Computed values

Re on Zr's site in amorphous Ni50Zr50, mean over sites | r2SCAN (remark: not checked against measurements; a learned potential made the glass; some hops differ from the host atom's; only 1 site gave a value; sites were chosen for an easy hop of the host's atom) | binding energy to a neighbouring Zr vacancy (positive if they attract): -0.12 eV
substitutional Pt on the Zr site in amorphous ZrB2, mean over sites | PBEsol on r²SCAN geometries (remark: not checked against measurements; a learned potential made the glass; some hops differ from the host atom's; sites were chosen for an easy hop of the host's atom) | binding energy to a neighbouring Zr vacancy (positive if they attract): 0.40 eV
substitutional Ag on the Zr site in amorphous Ni50Zr50, mean over sites | RPBE on r²SCAN geometries (remark: not checked against measurements; a learned potential made the glass; only 1 site gave a value; sites were chosen for an easy hop of the host's atom) | binding energy to a neighbouring Zr vacancy (positive if they attract): -0.11 eV | barrier to hop into a neighbouring Zr vacancy: 0.36 eV
substitutional Ge on the Zr site in amorphous Ru50Zr50, mean over sites | RPBE on r²SCAN geometries (remark: not checked against measurements; a learned potential made the glass; only 1 site gave a value; sites were chosen for an easy hop of the host's atom) | binding energy to a neighbouring Zr vacancy (positive if they attract): 0.13 eV | barrier to hop into a neighbouring Zr vacancy: 0.21 eV